Compound & Case & Theory & Remark & Result \\
\hline
aqueous cleavage of the Si-O bond of C6H18O3Si3 (SMILES C[Si]1(C)O[Si](C)(C)[O:2][Si:1](C)(C)O1, between its mapped atoms) by water & in pure water, 3 extra waters treated explicitly, associative pathway other than the most favorable one found & LC-ωPBE-D3(BJ)/SMD//B3LYP-D4 & this method missed its lab check & Gibbs energy barrier at 25 °C (largest rise from the reactants or any minimum reached first) 147.7 kJ/mol \\
OH⁻-induced splitting of the Si–N bond of the water-solvated silicon nitride cluster SiH(OH)$_2$-NHSiH$_3$ & 3 added explicit waters, c(etchant) = 1 mol/L, along the associative path & r²SCAN-D4/SMD//B3LYP-D4 & this method missed its lab check; ωB97M-V's Si-N barriers are far below those from measured etch rates & Gibbs energy barrier at 25 °C (largest rise from the reactants or any minimum reached first) 47.6 kJ/mol; log10 of the Eyring rate per bond in s⁻¹ (25 °C, 1 mol/L of etchant) 4.5 \\
aqueous cleavage of the Ge-Si bond of Ge(OSiH3)2(SiH3)-SiH3 (a cluster model of SiGe under its native oxide) by water & adduct-free direct route in pure H₂O, 3 explicit waters in addition to the reactants & ωB97M-V/SMD//B3LYP-D4 & this method missed its lab check; ωB97M-V's barriers for Ge and SiGe are far above those from measured etch rates & Gibbs energy barrier at 25 °C (largest rise from the reactants or any minimum reached first) 157.9 kJ/mol; log10 of the Eyring rate per bond in s⁻¹ (25 °C, in pure water) -14.9 \\
aqueous Si–N cleavage in a silicon nitride cluster model (ring Si(NH$_2$)$_2$NH(SiH$_2$NH)$_2$, site Si(NH$_2$)$_2$-NH, etching species OH⁻) & 3 added explicit waters, c(etchant) = 1 mol/L, along the associative path & ωB97M-V/C-PCM//B3LYP-D4 & this method missed its lab check; ωB97M-V's Si-N barriers are far below those from measured etch rates & Gibbs energy barrier at 25 °C (largest rise from the reactants or any minimum reached first) 90.4 kJ/mol; log10 of the Eyring rate per bond in s⁻¹ (25 °C, 1 mol/L of etchant) -3.0 \\
aqueous cleavage of the Si-C bond of Si(OH)3-C≡CH (a cluster model of a low-k film, as made or after a plasma) by OH⁻ & 3 added explicit waters, c(etchant) = 1 mol/L, along the associative path & r²SCAN-D4/SMD//B3LYP-D4 & this method missed its lab check & Gibbs energy barrier at 25 °C (largest rise from the reactants or any minimum reached first) 60.8 kJ/mol; log10 of the Eyring rate per bond in s⁻¹ (25 °C, 1 mol/L of etchant) 2.1 \\
silicon–carbon bond cleavage by the F⁻ ion in water for SiC or SiCO modeled as the cluster Si(OH)$_3$-CH$_2$SiH$_3$ & 6 added explicit waters, c(etchant) = 1 mol/L, along the associative path & ωB97M-V/C-PCM//B3LYP-D4 & this method missed its lab check & Gibbs energy barrier at 25 °C (largest rise from the reactants or any minimum reached first) 132.3 kJ/mol; log10 of the Eyring rate per bond in s⁻¹ (25 °C, 1 mol/L of etchant) -10.4 \\
aqueous cleavage of the Si-O bond of SiH(OH)2-OSiH3 (a cluster model of hydrogen silsesquioxane) by water (helped by H3PO4) & 3 added explicit waters, c(etchant) = 1 mol/L, along the associative path & PBE0-D3(BJ)/SMD//B3LYP-D4 & this method missed its lab check & Gibbs energy barrier at 25 °C (largest rise from the reactants or any minimum reached first) 74.9 kJ/mol; log10 of the Eyring rate per bond in s⁻¹ (25 °C, 1 mol/L of etchant) -0.3 \\
the aqueous cleavage of the Ge-H bond of GeH(GeH3)F-H (a cluster model of germanium) by HF & 3 further explicit waters, etchant at 1 mol/L, associative path & r²SCAN-D4/SMD//B3LYP-D4 & this method missed its lab check; ωB97M-V's barriers for Ge and SiGe are far above those from measured etch rates & Gibbs energy barrier at 25 °C (largest rise from the reactants or any minimum reached first) 105.3 kJ/mol; log10 of the Eyring rate per bond in s⁻¹ (25 °C, 1 mol/L of etchant) -5.7 \\
Si–N bond cleavage in SiH$_2$(NH$_2$)–NHSiH$_3$ (cluster model of H-rich nitride or polysilazane) by H$_3$PO$_4$ in aqueous solution & 3 additional explicit water molecules, 1 M etchant, associative pathway, not the lowest path found & LC-ωPBE-D3(BJ)/SMD//B3LYP-D4 & this method missed its lab check; ωB97M-V's Si-N barriers are far below those from measured etch rates & Gibbs energy barrier at 25 °C (largest rise from the reactants or any minimum reached first) 27.5 kJ/mol \\
aqueous-phase reaction of H2O with SiH(OH)$_2$-SiH$_3$ (Si cluster model) that breaks the Si-Si bond & in pure water, 3 extra waters treated explicitly, associative pathway other than the most favorable one found & LC-ωPBE-D3(BJ)/SMD//B3LYP-D4 & this method missed its lab check & Gibbs energy barrier at 25 °C (largest rise from the reactants or any minimum reached first) 113.5 kJ/mol \\
the aqueous cleavage of the Ge-Ge bond of GeH3-GeH3 (a cluster model of germanium) by water & 3 further explicit waters, in pure water, direct path with no adduct & PBE0-D3(BJ)/SMD//B3LYP-D4 & this method missed its lab check; rough, as its top isn't a saddle; ωB97M-V's barriers for Ge and SiGe are far above those from measured etch rates & Gibbs energy barrier at 25 °C (largest rise from the reactants or any minimum reached first) 169.1 kJ/mol; log10 of the Eyring rate per bond in s⁻¹ (25 °C, in pure water) -16.8 \\
breaking of the P-O bond of PH(O)(OCH$_2$CH$_3$)-OCH$_2$CH$_3$ by acid hydrolysis with H$_3$O⁺ as the aqueous etchant & extra explicit waters: 3, etchant: 1 M, mechanism: direct (no adduct), path: alternative to the lowest found & LC-ωPBE-D3(BJ)/SMD//B3LYP-D4 & this method missed its lab check; a structure keeps a stray imaginary mode; probably too high, as the hydronium must stay beside the bond & Gibbs energy barrier at 25 °C (largest rise from the reactants or any minimum reached first) 128.3 kJ/mol \\
H$_3$O⁺-mediated Si–N hydrolysis in the SiN_x cluster model Si(NHSiH$_3$)$_2$F-NHSiH$_3$ in aqueous acid & 3 additional explicit water molecules, 1 M etchant, associative pathway, not the lowest path found & DLPNO-CCSD(T)/CBS//B3LYP-D4 plus ωB97M-V/SMD solvation & this method missed its lab check; ωB97M-V's Si-N barriers are far below those from measured etch rates & Gibbs energy barrier at 25 °C (largest rise from the reactants or any minimum reached first) 51.4 kJ/mol \\
aqueous cleavage of the Si-C bond of Si(OH)3-CH2NH2 (a cluster model of a low-k film, as made or after a plasma) by water & extra explicit H2O: 3, medium: pure water, mechanism: associative & r²SCAN-D4/SMD//B3LYP-D4 & this method missed its lab check & Gibbs energy barrier at 25 °C (largest rise from the reactants or any minimum reached first) 104.5 kJ/mol; log10 of the Eyring rate per bond in s⁻¹ (25 °C, in pure water) -5.5 \\
splitting of the germanium model compound Ge(GeH$_3$)$_3$-GeH$_3$ at the Ge-Ge bond by the OH⁻ anion in water & reactants plus 3 explicit H2O, etchant conc. 1 M, direct non-adduct route & r²SCAN-D4/SMD//B3LYP-D4 & this method missed its lab check; ωB97M-V's barriers for Ge and SiGe are far above those from measured etch rates & Gibbs energy barrier at 25 °C (largest rise from the reactants or any minimum reached first) 105.0 kJ/mol; log10 of the Eyring rate per bond in s⁻¹ (25 °C, 1 mol/L of etchant) -5.6 \\
splitting of Sc(OH)$_2$(H$_2$O)-OSc(OH)$_2$(H$_2$O) (Sc$_2$O$_3$ model cluster) at the Sc–O bond by H$_2$O$_2$ (its O–O bond remaining unbroken) under aqueous conditions & 3 extra explicit H2O, [etchant] = 1 M, incoming ligand coordinates to the metal first & PBE0-D3(BJ)/SMD//B3LYP-D4 & this method missed its lab check; the metal has fewer neighbors than in many solids, so may react far more easily than its film; the metal may hold too few waters; ωB97M-V's barriers on metals are below measured ones; forms with a further bridge, which can be much lower, were left out & Gibbs energy barrier at 25 °C (largest rise from the reactants or any minimum reached first) 35.6 kJ/mol; log10 of the Eyring rate per bond in s⁻¹ (25 °C, 1 mol/L of etchant) 6.5 \\
oxidation of GeH(SiH$_3$)$_2$-GeH$_3$ (a cluster analogue of SiGe) at its Ge-Ge linkage by H$_2$O$_2$ in aqueous media & etchant conc. 1 M, single-step oxidation, 3 added explicit H₂O & PBE0-D3(BJ)/SMD//B3LYP-D4 & this method missed its lab check; B3LYP-D4 and ωB97M-V disagree, so the saddle may be misplaced; ωB97M-V's barriers for Ge and SiGe are far above those from measured etch rates & Gibbs energy barrier at 25 °C (largest rise from the reactants or any minimum reached first) 159.3 kJ/mol; log10 of the Eyring rate per bond in s⁻¹ (25 °C, 1 mol/L of etchant) -15.1 \\
aqueous cleavage of the Si-C bond of Si(OH)3-CH2SiH3 (a cluster model of SiC or SiCO) by two HF & 3 further explicit waters, etchant at 1 mol/L, its parts already together, an alternative to the lowest path found, dissociative path & PBE0-D3(BJ)/SMD//B3LYP-D4 & this method missed its lab check; rough, as a constrained structure stands in for a saddle & Gibbs energy barrier at 25 °C (largest rise from the reactants or any minimum reached first) 155.3 kJ/mol \\
aqueous-phase reaction of H2O with Si(OH)$_3$-SiH$_2$OH (Si cluster model) that breaks the Si-Si bond & extra explicit H2O: 3, medium: pure water, mechanism: associative & ωB97M-V/C-PCM//B3LYP-D4 & this method missed its lab check & Gibbs energy barrier at 25 °C (largest rise from the reactants or any minimum reached first) 110.4 kJ/mol; log10 of the Eyring rate per bond in s⁻¹ (25 °C, in pure water) -6.5 \\
Si–N bond cleavage in the silicon nitride cluster model SiF$_3$-N(SiH$_3$)$_2$ by two HF molecules in aqueous solution & 3 additional explicit water molecules, 1 M preassociated etchant, associative pathway & ωB97M-V/C-PCM//B3LYP-D4 & this method missed its lab check; ωB97M-V's Si-N barriers are far below those from measured etch rates & Gibbs energy barrier at 25 °C (largest rise from the reactants or any minimum reached first) 51.4 kJ/mol; log10 of the Eyring rate per bond in s⁻¹ (25 °C, 1 mol/L of preassociated etchant) 3.8 \\
aqueous cleavage of the Si-H bond of Si(OH)-H on an edge of a ten-atom cage cut from silicon and capped with H, as on a (100) face (a cluster model of silicon) by OH⁻ & 3 added explicit waters, c(etchant) = 1 mol/L, along the associative path & LC-ωPBE-D3(BJ)/SMD//B3LYP-D4 & this method missed its lab check & Gibbs energy barrier at 25 °C (largest rise from the reactants or any minimum reached first) 66.1 kJ/mol; log10 of the Eyring rate per bond in s⁻¹ (25 °C, 1 mol/L of etchant) 1.2 \\
the aqueous cleavage of the Si-O bond of Si(OH)3-OZr(OH)3 (a cluster model of a silicate of Zr) by HF2⁻ & 3 further explicit waters, etchant at 1 mol/L, associative path & r²SCAN-D4/SMD//B3LYP-D4 & this method missed its lab check; the metal has fewer neighbors than in many solids, so may react far more easily than its film; the metal may hold too few waters; forms with a further bridge, which can be much lower, were left out & Gibbs energy barrier at 25 °C (largest rise from the reactants or any minimum reached first) 47.0 kJ/mol; log10 of the Eyring rate per bond in s⁻¹ (25 °C, 1 mol/L of etchant) 4.6 \\
aqueous oxidation of the Si-Si bond of Si(OH)3-SiH3 (a cluster model of silicon) by H2O2 with F⁻ & 3 further explicit waters, etchant at 1 mol/L, its parts already together, an alternative to the lowest path found, multistep oxidation & ωB97M-V/SMD//B3LYP-D4 & this method missed its lab check & Gibbs energy barrier at 25 °C (largest rise from the reactants or any minimum reached first) 82.0 kJ/mol \\
the aqueous cleavage of the In-O bond of In(OH)2(H2O)-OIn(OH)2(H2O) (a cluster model of In2O3) by HCl & 3 further explicit waters, etchant at 1 mol/L, its parts already together, a path on which the metal first binds the new group & ωB97M-V/SMD//B3LYP-D4 & this method missed its lab check; the metal has fewer neighbors than in many solids, so may react far more easily than its film; the metal may hold too few waters; ωB97M-V's barriers on metals are below measured ones; forms with a further bridge, which can be much lower, were left out & Gibbs energy barrier at 25 °C (largest rise from the reactants or any minimum reached first) 36.5 kJ/mol; log10 of the Eyring rate per bond in s⁻¹ (25 °C, 1 mol/L of preassociated etchant) 6.4 \\
Sn-O bond-breaking step in wet etching of a tin-oxo resist by aqueous HCl (cluster model Sn(CH$_3$)(OH)$_2$-OSn(OH)$_2$CH$_3$) & 1 M pre-complexed etchant, +3 explicit H2O, new metal-ligand bond forms first & LC-ωPBE-D3(BJ)/SMD//B3LYP-D4 & this method missed its lab check; the metal has fewer neighbors than in many solids, so may react far more easily than its film; the metal may hold too few waters; ωB97M-V's barriers on metals are below measured ones; forms with a further bridge, which can be much lower, were left out & Gibbs energy barrier at 25 °C (largest rise from the reactants or any minimum reached first) 27.9 kJ/mol; log10 of the Eyring rate per bond in s⁻¹ (25 °C, 1 mol/L of preassociated etchant) 7.9 \\
the aqueous cleavage of the Si-O bond of Si(OH)F2-OSiH3 (a cluster model of SiO2) by H3PO4 & 3 further explicit waters, etchant at 1 mol/L, associative path & DLPNO-CCSD(T)/CBS//B3LYP-D4 plus ωB97M-V/SMD solvation & this method missed its lab check & Gibbs energy barrier at 25 °C (largest rise from the reactants or any minimum reached first) 58.6 kJ/mol; log10 of the Eyring rate per bond in s⁻¹ (25 °C, 1 mol/L of etchant) 2.5 \\
the aqueous cleavage of the Ge-Ge bond of GeH2(GeH3)-GeH3 (a cluster model of germanium) by H3PO4 & 3 further explicit waters, etchant at 1 mol/L, direct path with no adduct & ωB97M-V/SMD//B3LYP-D4 & this method missed its lab check; ωB97M-V's barriers for Ge and SiGe are far above those from measured etch rates & Gibbs energy barrier at 25 °C (largest rise from the reactants or any minimum reached first) 169.1 kJ/mol; log10 of the Eyring rate per bond in s⁻¹ (25 °C, 1 mol/L of etchant) -16.8; log10 of the second-order Eyring rate constant per bond in L mol⁻¹ s⁻¹ (25 °C, dilute limit) -16.8 \\
the aqueous cleavage of the Si-Si bond of SiH2(SiH3)-SiH3 (a cluster model of silicon) by HF & 3 further explicit waters, etchant at 1 mol/L, an alternative to the lowest path found, associative path & LC-ωPBE-D3(BJ)/SMD//B3LYP-D4 & this method missed its lab check & Gibbs energy barrier at 25 °C (largest rise from the reactants or any minimum reached first) 117.1 kJ/mol \\
the aqueous oxidation of the Si-Si bond of Si(SiH3)2(OH)-SiH3 (a cluster model of silicon) by H2O2 & 2 further explicit waters, etchant at 1 mol/L, an alternative to the lowest path found, one-step oxidation & DLPNO-CCSD(T)/CBS//B3LYP-D4 plus ωB97M-V/SMD solvation & this method missed its lab check & Gibbs energy barrier at 25 °C (largest rise from the reactants or any minimum reached first) 112.5 kJ/mol \\
Cl$_2$-mediated oxidation of the silicon model compound SiH(SiH$_3$)$_2$–H at the Si–H bond in aqueous solution & etchant conc. 1 M, single-step oxidation, 3 added explicit H₂O & DLPNO-CCSD(T)/CBS//B3LYP-D4 plus ωB97M-V/SMD solvation & this method missed its lab check & Gibbs energy barrier at 25 °C (largest rise from the reactants or any minimum reached first) 54.4 kJ/mol; log10 of the Eyring rate per bond in s⁻¹ (25 °C, 1 mol/L of etchant) 3.3 \\
H$_3$PO$_4$-aided reaction of Si(NHSiH$_3$)$_2$(NH$_2$)-NHSiH$_3$ (SiN cluster model) with liquid water to break the Si-N bond & 3 added explicit waters, c(etchant) = 1 mol/L, along the associative path & ωB97M-V/SMD//B3LYP-D4 & this method missed its lab check; probably overstates the barrier, as another protonated group would leave first; another path, with a much lower barrier, may be taken instead; ωB97M-V's Si-N barriers are far below those from measured etch rates & Gibbs energy barrier at 25 °C (largest rise from the reactants or any minimum reached first, even off the path) 52.1 kJ/mol; log10 of the Eyring rate per bond in s⁻¹ (25 °C, 1 mol/L of etchant) 3.7; log10 of the second-order Eyring rate constant per bond in L mol⁻¹ s⁻¹ (25 °C, dilute limit) 7.1 \\
H$_3$PO$_4$ pathway for Si–O cleavage of the SiO_xN_y model cluster Si(OSiH$_3$)$_2$(NH$_2$)-OSiH$_3$ in water & 3 additional explicit water molecules, 1 M etchant, associative pathway, not the lowest path found & PBE0-D3(BJ)/SMD//B3LYP-D4 & this method missed its lab check & Gibbs energy barrier at 25 °C (largest rise from the reactants or any minimum reached first) 55.0 kJ/mol \\